Calculations on Y2Ni3MnGe4 (space group P-4m2) with r2SCAN meta-GGA yield a net magnetic moment μ of 0.36 Bohr magnetons per atom.